{"compound": "pristine hexagonal La2O3(0001)", "system": "C atom (bonded to O and Mo, and to O of the surface) of intact adsorbed Mo(CO)6, coverage 0.83 per nm²", "method": "r2SCAN ΔSCF on r2SCAN+rVV10 geometries", "remark": "not checked against measurements; a bond of the surface opens", "initial-state part of the C 1s shift (relative to C bonded to O and Mo in gaseous hexacarbonylmolybdenum) [eV]": -0.92}